First-principles data

r2SCAN+rVV10 run on one Rh adatom on O/W(110) (θ_O = 0.5 ML, 2×1 order, O in threefold hollows) (remark: this method missed its lab check on metal adatoms; the adatom is metastable, as it's lower once it enters or rearranges the surface) finished: adsorption energy from the free atom (negative if bound) = -5.126 eV
detailed balance with unit sticking on r2SCAN+rVV10//rev-vdW-DF2 run on TaCl4 adsorbed on Si-terminated TaSi2(10-12) (remark: the same calculation in rev-vdW-DF2 missed its lab check on binding energies; some starts fell apart, so it may be short-lived) finished: log10 of the desorption rate constant in s⁻¹ (200 °C) = -7.6, log10 of the desorption rate constant in s⁻¹ (300 °C) = -3.1, log10 of the desorption rate constant in s⁻¹ (400 °C) = 0.0